{"formula": "lanthanum oxyselenide", "sg": "I4/mmm, No. 139", "case": "-1% (001) biaxial strain", "xc": "r2SCAN", "lattice strain perpendicular to the (001) planes [%]": 0.565}